HSE06 predicts that a defect pair of a copper interstitial defect and boron on the silicon site in α-quartz silica (charge +1, spin 1/2, about C1 symmetry, nucleus: O with 1 B at 1.59 Å, 1 Si at 1.65 Å and 1 Cu at 1.84 Å, 1.84 Å from the atom with the most spin) has a principal ¹⁷O hyperfine value (smallest in size) of -17.6 MHz, a principal ¹⁷O hyperfine value (middle in size) of -17.6 MHz, a principal ¹⁷O hyperfine value (largest in size) of -65.9 MHz and a core-polarization part of the isotropic ¹⁷O hyperfine coupling of 12.1 MHz. HSE06 predicts that ruthenium on the hafnium site in monoclinic hafnia (charge 0, spin 1, about C1 symmetry, nucleus: O with 1 Ru at 1.98 Å and 2 Hf at 2.12 to 2.17 Å, 1.98 Å from the atom with the most spin) has a principal ¹⁷O hyperfine value (smallest in size) of 2.84 MHz, a principal ¹⁷O hyperfine value (middle in size) of 7.49 MHz, a principal ¹⁷O hyperfine value (largest in size) of -18.4 MHz and a core-polarization part of the isotropic ¹⁷O hyperfine coupling of 5.94 MHz.